Calculated properties

Mg$_{2}$ZnO$_{3}$ in Cc, #9 ((001) biaxial strain, ε = -1.2%) was studied in r2SCAN meta-GGA, where its cell volume per atom equals 11.6 Å3/atom. Within HISS, MnFe2Co in R-3m is found to have a cell volume per atom of 13.9 Å3/atom. Mg$_{3}$Sc$_{4}$Al in P4/mmm, #123 was studied in rSCAN, where its cell volume per atom equals 22.1 Å3/atom. Within DFT (PBEsol), SrCuO$_{2}$ in Cmmm, #65 is found to have a cell volume per atom of 12.9 Å3/atom.